DFT results

At the PET-MAD-S 1.6 (machine-learned potential) level, TiV5 (P-3m1) shows a compression modulus of 124 GPa.

At the DFT-PBEsol level, TaNbNi (Ima2, #46) shows a compression modulus of 221 GPa.